Computed values

We ran DFT-r2SCAN on La4Ge3S12 (R3c) (at 300 K) and found that its ω at 50% κph accumulation (100 nm grains) is 38 cm^-1 and its ω at 90% κph accumulation (100 nm grains) is 123 cm^-1.

When MnFeSi2O6 (No. 15) (for T = 300 K) is calculated with r2SCAN+U, the ω at 50% κph accumulation (100 nm grains) is 92 cm^-1 and the ω at 90% κph accumulation (100 nm grains) is 379 cm^-1.

We ran r2SCAN+U on Ni5O8 (No. 12) (for T = 300 K) and found that its ω at 50% κph accumulation (100 nm grains) is 122 cm^-1 and its ω at 90% κph accumulation (100 nm grains) is 279 cm^-1.

When inverse trirutile Cr2WO6 (for T = 600 K) is calculated with r2SCAN+U, the ω at 50% κph accumulation (100 nm grains) is 106 cm^-1 and the ω at 90% κph accumulation (100 nm grains) is 306 cm^-1.

We ran DFT-r2SCAN on MgTiIrGa (No. 216) (for T = 600 K) and found that its ω at 50% κph accumulation (100 nm grains) is 79 cm^-1 and its ω at 90% κph accumulation (100 nm grains) is 166 cm^-1.

When Rb2NaAlAs2 (No. 72) (for T = 300 K) is calculated with r2SCAN+rVV10, the ω at 50% κph accumulation (100 nm grains) is 47 cm^-1 and the ω at 90% κph accumulation (100 nm grains) is 178 cm^-1.

When Ba4RhSbO8 (No. 65) (for T = 600 K) is calculated with DFT-r2SCAN, the ω at 50% κph accumulation (100 nm grains) is 62 cm^-1 and the ω at 90% κph accumulation (100 nm grains) is 349 cm^-1.

When Zn2MnTeO6 (No. 15) (for T = 600 K) is calculated with r2SCAN+U, the ω at 50% κph accumulation (100 nm grains) is 62 cm^-1 and the ω at 90% κph accumulation (100 nm grains) is 163 cm^-1.

We ran DFT-r2SCAN on Y2SiO4S (Pbcm) (at 600 K) and found that its ω at 50% κph accumulation (100 nm grains) is 86 cm^-1 and its ω at 90% κph accumulation (100 nm grains) is 326 cm^-1.

We ran DFT-r2SCAN on Sr4Cu2WMoO12 (P4/m) (at 300 K) and found that its ω at 50% κph accumulation (100 nm grains) is 74 cm^-1 and its ω at 90% κph accumulation (100 nm grains) is 338 cm^-1.

We ran r2SCAN+U on Mn3Cr3O8 (C2/m) (at 600 K) and found that its ω at 50% κph accumulation (100 nm grains) is 100 cm^-1 and its ω at 90% κph accumulation (100 nm grains) is 263 cm^-1.

We ran DFT-r2SCAN on K3ZrIr2O9 (No. 194) (for T = 600 K) and found that its ω at 50% κph accumulation (100 nm grains) is 68 cm^-1 and its ω at 90% κph accumulation (100 nm grains) is 204 cm^-1.